{"compound": "w-Ga0.667Y0.333N with a 180° domain wall on (10-10)", "system": "IDB* zigzag wall, one random alloy configuration, 216-site supercell", "method": "r2SCAN+rVV10", "unit-cell parameter a in the single-domain state [angstrom]": 3.401, "c (single domain) [angstrom]": 5.280}